Within MGGAC, a neutral Hᵢ center in monoclinic BaZrGeO₅ (C2/c, no. 15) (simulation box of 32 atoms) is found to have a computed widest gap near the Fermi level of 4.660 eV and a computed gap between filled and empty levels of 0.000 eV.
Cr3Si-type Mo₃Al was studied in LDA, where its density of states within about 0.4 eV of the Fermi level equals 0.442 states/eV per atom.
Within r2SCAN, the (100) surface of MoAl (P4/nmm) (9.6 Å film) is found to have a density of states within about 0.2 eV of the Fermi level of 0.734 states/eV per atom.
Within r2SCAN, tetragonal Pd₃Au(100) (I4/mmm, no. 139) (9.8 Å thick film) is found to have a mean distance to the nearest neighbour of 2.777 Å, a distance between the film's outermost nuclei of 7.974 Å and a shortest distance between two atoms of 2.767 Å.
Within PBEsol, a neutral Al(Ni) center in tetragonal NiAl₅ (I4/mcm, no. 140) (Ni-rich case, periodic cell with 48 atoms) (remark: doubtful) is found to have a defect formation energy of 3.08 eV.
Within optPBE-vdW, the (110) surface of ZrAu2Al (Fm-3m) (7.0 Å film) is found to have a work function of 4.46 eV.
Within HSE12s, an ultrathin sheet of monoclinic InGa₂TeSe₂ (Cm, no. 8) (2 monolayers) (remark: doubtful) is found to have an electron affinity of 3.73 eV.
Within HISS, a Ba(Sr) center in rhombohedral SrPd₂Al (R3̄m, no. 166) (substituted fraction x = 1/8) is found to have a density of states within about 0.4 eV of the Fermi level of 0.366 states/eV per atom.
trigonal La₂Pt₃NiIn₂(112̄0) (P3m1, no. 156) (4.6 Å thick film) was studied in r2SCAN, where its surface energy equals 1.00 J/m2.
monoclinic Rh₇Al₃(100) (C2/m, no. 12) (12.8 Å thick film) was studied in AM05, where its density of states within about 0.2 eV of the Fermi level equals 1.024 states/eV per atom.
An Y(Pb) center in α-plumbous oxide (substituted fraction x = 1/16) was studied in optB88-vdW (remark: doubtful: the moment doesn't fit the electron count, so bands are partly filled on this k-mesh), where its net spin moment of the cell equals 0.851 μB and its largest spin moment on one atom equals 0.152 μB.
Within PET-MAD-S 1.6 (machine-learned potential), orthorhombic V₅Ir(010) (Cmmm, no. 65) (18.7 Å thick film) is found to have a surface energy of 3.26 J/m2.
Within HSE12, rhombohedral Sc₄Zn₃Al(112̄0) (R3̄m, no. 166) (4.7 Å thick film) is found to have a computed band gap of 0.00 eV.
A Se(P) center (site 1 of 3) in hexagonal Y₂Co₁₂P₇ (P6̄, no. 174) (substituted fraction x = 1/14) was studied in r2SCAN, where its mean distance from the doped site to its 3 nearest neighbours equals 2.191 Å.
Within HSEsol+SOC, the (11-20) surface of LaYPS (R3m) (6.1 Å film) is found to have a work function of 2.96 eV.
Within HSE03, monoclinic cesium tetrafluoroantimonate(100) (C2, no. 5) (15.1 Å thick film) is found to have a computed band gap of 5.46 eV.
Within PET-OMat-S (machine-learned potential), rhombohedral Ni₂CuAl₂ (R3m, no. 160) is found to have a volume of 12.5 Å³/atom.
A neutral Mn(Al) center in rhombohedral Sc₂Mn₃Al (R3̄m, no. 166) (simulation box of 24 atoms) was studied in r²SCAN+rVV10 (remark: doubtful), where its density of states within about 0.4 eV of the Fermi level equals 1.126 states/eV per atom, its spin polarisation near the Fermi level equals -20.39 %, its net spin moment of the cell equals 20.97 μB and its largest spin moment on one atom equals 2.918 μB.
monoclinic Fe₂Pt₄Ni₃(110) (C2/m, no. 12) (10.2 Å thick film) was studied in PBEsol, where its computed band gap equals 0.00 eV.
Within WC, rhombohedral Ni₃AuBi₈(0001) (R3̄, no. 148) (11.2 Å thick film) (remark: doubtful: the cells may differ in a second way, such as a distortion that only some of them made, so their differences needn't come from the stated change) is found to have a work function of 3.99 eV.
Within r2SCAN, the (100) surface of U2Ir2Sn (P4/mbm) (7.6 Å film) is found to have a density of states within about 0.2 eV of the Fermi level of 1.073 states/eV per atom, a spin polarisation near the Fermi level of 61.07 % and a largest spin moment on one atom of 2.441 μB.
A Ta(Zr) center (site 1 of 2) in monoclinic Zr₃Ir₂NiZnAl₂ (Cm, no. 8) (substituted fraction x = 1/9) was studied in r²SCAN+SOC, where its density of states within about 0.4 eV of the Fermi level equals 0.509 states/eV per atom.
orthorhombic Ga₃AlSb₃As (Amm2, no. 38) was studied in MACE-MPA-0 (machine-learned potential), where its bulk modulus equals 51 GPa.
Within PBEsol, a film, in (101̄0) orientation, of Sr₃PdSn₃Bi₂ (~14 Å thick, indexed on the ordered crystal's axes, outermost Sr replaced by Ca) is found to have a computed band gap of 0.00 eV.
monoclinic vanadyl trifluoride (P2₁/c, no. 14) was studied in rVV10, where its computed band gap equals 3.24 eV.
Within r2SCAN, monoclinic RuRhCoNi₂ (Cm, no. 8) is found to have a density of 10.41 g/cm³, a mean distance to the nearest neighbour of 2.534 Å, a lattice constant a of 8.027 Å, a lattice constant b of 3.681 Å, a lattice constant c of 5.671 Å and a β of the conventional cell of 133.6 °.
Within PBEsol, rhombohedral Ba₂PrSbO₆ (R3̄, no. 148) is found to have a volume of 15.5 Å³/atom.
A Ga(Sn) center (site 3 of 4) in tetragonal MgLa₂Sn₉ (P4/mmm, no. 123) (substituted fraction x = 1/18) was studied in PBEsol, where its density of states within about 0.4 eV of the Fermi level equals 0.504 states/eV per atom.
tetragonal Cu₄Ge (I4/m, no. 87) was studied in r2SCAN, where its bulk modulus equals 148 GPa.
Within MACE-MPA-0 (machine-learned potential), a neutral V(Ag) center in cubic AgIn₂ (Fm3̄m, no. 225) (Ag-rich case, periodic cell with 24 atoms) is found to have a defect formation energy of 0.53 eV.
tetragonal BaPd₂SnSb (P4/nmm, no. 129) was studied in HISS (remark: doubtful), where its density of states within about 0.2 eV of the Fermi level equals 0.369 states/eV per atom.
Within BEEF-vdW, a Sb(Ge) center in tetragonal MnGaGe (P4/nmm, no. 129) (substituted fraction x = 1/8) is found to have a density of states within about 0.4 eV of the Fermi level of 0.571 states/eV per atom, a spin polarisation near the Fermi level of 7.93 % and a largest spin moment on one atom of 2.619 μB.